Simulation summary

Q: What does rev-vdW-DF2//r2SCAN+rVV10 give for the reaction MoO2Cl2 → MoOCl2* + O* (dissociative adsorption) on clean cobalt (0001) surface (0.84 nm² cell) (remark: not checked against measurements)?
A: The adsorption energy before reaction (negative if bound) is -2.13 eV and the reaction energy (from the separated reactants to the product, at the best site found) is -1.91 eV.

Task: estimate the ωB97M-V//r2SCAN+rVV10 with a CCSD(T) cluster correction result for the etch step (*Si)(*SiH)SiF2 + H2O(g) → (*Si)SiF2(OH) + *SiH2 (H2O breaking the Si-Si chain bond; once the site has reacted with 1 HF) on Si(110) whose top-layer Si atoms each carry one H (1.25 nm² cell) (remark: not checked against measurements).
Answer: adsorption energy before reaction (negative if bound) -0.20 eV and reaction energy (from the separated reactants to the product) -0.12 eV

Task: estimate the r2SCAN+rVV10 result for the ligand transfer F* + AlCl3 → Cl* + AlFCl2, which hands Cl to a top Zn atom (originally bonded to 4 F and 1 O) on fluorinated hexagonal wurtzite (P6_3mc) ZnO(101̄0) with 11.9 F/nm² (1.34 nm² cell) (remark: not checked against measurements; a ligand has nearly transferred in the adsorbed state; the surface is metastable, as it has a lower form).
Answer: adsorption energy before reaction (negative if bound) -2.24 eV

Q: What does rev-vdW-DF2//r2SCAN+rVV10 give for the ligand transfer F* + BBr3 → Br* + BFBr2, which hands Br to a top Al atom (originally bonded to 3 O and 3 F) on fluorinated alpha-Al₂O₃(0001), 15.3 F/nm² (1.37 nm² cell) (remark: not checked against measurements)?
A: The adsorption energy before reaction (negative if bound) is -0.29 eV and the reaction energy (from the separated reactants to the separated products, in the surface's lowest form found) is 0.76 eV.

Task: estimate the rev-vdW-DF2//r2SCAN+rVV10 result for the reaction O-WF5* + H2O → O-WF4(OH)* + HF (co-reactant's ligand exchange; following O-H* + WF6 → O-WF5* + HF; the grafted W is bonded to one O and one OH of the surface) on amorphous InGaZnO₄ surface with an OH density of 6.9 nm⁻² (1.16 nm² cell) (remark: not checked against measurements; one patch of a glass that a learned potential made).
Answer: adsorption energy before reaction (negative if bound) -0.83 eV, reaction energy (from the separated reactants to the separated products) -0.01 eV, reaction energy (from the separated reactants to the adsorbed products, before desorption) -0.40 eV and desorption energy of the gaseous product 0.38 eV

Task: estimate the RPBE//r2SCAN+rVV10 result for the etch step (*O)Si(CH3)3 + H2O(g) → (*O)Si(CH3)2(OH) + CH4(g) (H2O replacing CH3) on (101) surface of α-cristobalite SiO₂ bearing 2.4 trimethylsiloxy and 2.4 OH groups per nm² (1.63 nm² cell) (remark: not checked against measurements).
Answer: adsorption energy before reaction (negative if bound) -0.17 eV, reaction energy (from the separated reactants to the separated products) -1.53 eV and reaction energy (from the separated reactants to the adsorbed products, before desorption) -1.03 eV

Q: What does rev-vdW-DF2//r2SCAN+rVV10 give for the etch step CH3Cl(g) → CH3 (on 1 Ir) + Cl (on 1 Ir) (CH3Cl breaking its C-Cl bond) on clean IrO₂(110) (1.20 nm² cell) (remark: not checked against measurements)?
A: The adsorption energy before reaction (negative if bound) is -1.40 eV.

Task: estimate the rev-vdW-DF2//r2SCAN+rVV10 result for the reaction Ge2H6(g) → GeH3* + GeH3* (dissociative adsorption; GeH3 goes to the Ga atom and GeH3 to the Si atom) at the two atoms of one dimer (bare Si and bare Ga) on otherwise H-covered Si(001) with a (2×1) reconstruction (2.36 nm² cell) (remark: not checked against measurements).
Answer: adsorption energy before reaction (negative if bound) -0.51 eV and reaction energy (from the separated reactants to the product) -1.09 eV

Q: What does r2SCAN+rVV10 give for the reaction Ru(dmbd)(CO)3 → Ru(dmbd)(CO)2* + CO* (dissociative adsorption; dmbd = 2,3-dimethylbutadiene) on clean TiN(100) (1.16 nm² cell) (remark: not checked against measurements)?
A: The adsorption energy before reaction (negative if bound) is -1.79 eV.

Q: What does rev-vdW-DF2//r2SCAN+rVV10 give for the reaction NH3(g) → NH2* + H* (dissociative adsorption) at the two atoms of one dimer (bare Ge and bare Ge) on clean Ge(001)-(2×1) surface (2.56 nm² cell) (remark: not checked against measurements)?
A: The adsorption energy before reaction (negative if bound) is -0.98 eV and the reaction energy (from the separated reactants to the product) is -0.63 eV.

Task: estimate the ωB97M-V//r2SCAN+rVV10 result for the reaction SiH2Cl2(g) → SiH2Cl* + Cl* (dissociative adsorption) at the two atoms of one dimer (bare Si and bare Si) on otherwise H-covered Si0.5Ge0.5(001)-2×1, strained to the lattice of Si (−2.0%) (2.36 nm² cell) (remark: not checked against measurements; one random arrangement of the alloy).
Answer: adsorption energy before reaction (negative if bound) -0.53 eV and reaction energy (from the separated reactants to the product) -2.49 eV

Q: What does HSE06-D3(BJ)//r2SCAN+rVV10 with a ωB97M-V cluster correction give for the etch step (*N)SiF3 + HCl(g) → *NH + SiClF3(g) (HCl breaking the last Si-N back bond; once the site has reacted with 2 HF) on β-Si₃N₄(0001) surface with 6.0 OH groups and 6.0 NH groups per nm² (1.50 nm² cell) (remark: not checked against measurements; the reference surface relaxed to a lower form; the surface is metastable, as it has a lower form)?
A: The adsorption energy before reaction (negative if bound) is -0.43 eV, the reaction energy (from the separated reactants to the separated products) is -0.16 eV, the reaction energy (from the separated reactants to the adsorbed products, before desorption) is -0.47 eV and the desorption energy of the gaseous product is 0.31 eV.

Q: What does RPBE//r2SCAN+rVV10 give for the reaction N-H* + BCl3 → N-BCl2* + HCl (first ligand exchange) on AlN(101̄0) passivated with one NH₂ group per top-layer Al and one H atom per top-layer N (0.93 nm² cell) (remark: not checked against measurements)?
A: The adsorption energy before reaction (negative if bound) is -0.36 eV, the reaction energy (from the separated reactants to the separated products) is 0.09 eV, the reaction energy (from the separated reactants to the separated products, at the best site found) is -0.05 eV, the reaction energy (from the separated reactants to the adsorbed products, before desorption) is -0.29 eV and the desorption energy of the gaseous product is 0.38 eV.

Q: What does ωB97M-V//r2SCAN+rVV10 give for the ligand transfer F* + Hhfac → hfac* + HF, which hands hfac to a top Zr atom (originally bonded to 6 F) on β-ZrF₄(100) surface (1.54 nm² cell) (remark: not checked against measurements)?
A: The adsorption energy before reaction (negative if bound) is -1.42 eV, the reaction energy (from the separated reactants to the separated products) is -0.67 eV, the reaction energy (from the separated reactants to the adsorbed products, before desorption) is -1.22 eV and the desorption energy of the gaseous product is 0.55 eV.

Task: estimate the RPBE//r2SCAN+rVV10 result for the reaction O-Hf(C5H5)(NMe2)2* + O3 → O-Hf(C5H5)(NMe2)(NMeCH2-OOOH)* (oxidant's insertion; following O-H* + HfCp(NMe2)3 → O-Hf(C5H5)(NMe2)2* + HNMe2; the grafted Hf is bonded to two O of the surface) on hydroxylated monoclinic HfO2(-111), with 2.3 terminal OH and 2.3 bridging OH per nm² (1.31 nm² cell) (remark: not checked against measurements; an electron probably moves on adsorption; its electronic state is in doubt; the surface has already gained unpaired spins).
Answer: adsorption energy before reaction (negative if bound) -0.59 eV

Q: What does RPBE//r2SCAN+rVV10 give for the reaction O-GaMe2* + H2O → O-GaMe(OH)* + CH4 (co-reactant's ligand exchange; following O-H* + GaMe3 → O-GaMe2* + CH4; the grafted Ga is bonded to one O and one OH of the surface) on bixbyite In₂O₃(111) with a bridging hydroxyl coverage of 3.4 OH/nm² (1.78 nm² cell) (remark: not checked against measurements)?
A: The adsorption energy before reaction (negative if bound) is -0.43 eV, the reaction energy (from the separated reactants to the separated products) is -0.10 eV, the reaction energy (from the separated reactants to the separated products, at the best site found) is -1.09 eV, the reaction energy (from the separated reactants to the adsorbed products, before desorption) is 0.13 eV and the desorption energy of the gaseous product is -0.23 eV.

Task: estimate the rev-vdW-DF2//r2SCAN+rVV10 result for the ligand transfer O* + PCl3 → O-PCl2* + Cl*, which hands Cl to a top Mo atom (originally bonded to 6 O) on bare alpha-MoO₃(010) (1.29 nm² cell) (remark: not checked against measurements; an electron probably moves on adsorption; its electronic state is in doubt; the adsorbed molecule has all but reacted; the slab may be too thin; the surface has already gained unpaired spins).
Answer: adsorption energy before reaction (negative if bound) -1.03 eV

Task: estimate the RPBE//r2SCAN+rVV10 result for the reaction NH2* + aniline → NHPh* + NH3 (surface group's replacement) on GaN(101̄0) with Ga-NH₂ and N-H surface groups, one on each top Ga and N atom (0.99 nm² cell) (remark: not checked against measurements).
Answer: adsorption energy before reaction (negative if bound) 0.12 eV, reaction energy (from the separated reactants to the separated products) 0.41 eV, reaction energy (from the separated reactants to the separated products, at the best site found) 0.29 eV, reaction energy (from the separated reactants to the adsorbed products, before desorption) 0.38 eV and desorption energy of the gaseous product 0.03 eV

Task: estimate the rev-vdW-DF2//r2SCAN+rVV10 result for the reaction C2H2(g) → C2H2* (addition to dangling bonds; one C atom bonds to each site) at two neighbouring atoms of a step's edge (bare Si and bare Si) on 4H-SiC(0001̄) with bilayer-height steps and H termination away from the reaction site (2.62 nm² cell) (remark: not checked against measurements; a structure isn't fully relaxed; its electronic state is in doubt).
Answer: adsorption energy before reaction (negative if bound) -0.16 eV and reaction energy (from the separated reactants to the product) -3.98 eV

Q: What does r2SCAN+rVV10 give for the etch step HBr(g) → Br (on 1 Ga) + H (on 1 As) (HBr splitting its H-Br bond, starting over Ga and As) on clean In₀.₅Ga₀.₅As(110) (1.46 nm² cell) (remark: not checked against measurements; the alloy is an ordered stand-in)?
A: The adsorption energy before reaction (negative if bound) is -0.39 eV, the reaction energy (from the separated reactants to the product) is -1.28 eV and the energy of the same dissociation (from the separated reactants to its lowest product found, which may be bonded otherwise than in the equation) is -1.47 eV.

Q: What does r2SCAN+rVV10 give for the reaction HfCl4 → HfCl3* + Cl* (dissociative adsorption) on bare Cu2O(111) (1.24 nm² cell) (remark: not checked against measurements; the reference surface relaxed to a lower form)?
A: The adsorption energy before reaction (negative if bound) is -3.33 eV and the reaction energy (from the separated reactants to the product) is -3.31 eV.